The initial uptake of bis(cyclopentadienyl)ruthenium after the inhibitor aniline (100 Pa; a layer with a one-molecule gap in each cell wherever it stays) on clean TiN(100) vs. a-SiO2 with 4.1 OH/nm² (precursor gas at 10 Pa) was studied in transition-state theory on r2SCAN+rVV10 (no better than guessing on published processes) (remark: this method missed its lab check on sticking probabilities; first steps on ideal surfaces, not a film's selectivity; one patch of a glass that a learned potential made; the slab has a lower form; this approach missed its lab check on selectivity; uptake on TiN(100) is rough), where its log10 of the uptake rate on TiN(100) over that on SiO2 (250 °C) equals 12.4 and its log10 of the uptake rate on TiN(100) over that on SiO2 (350 °C) equals 9.8.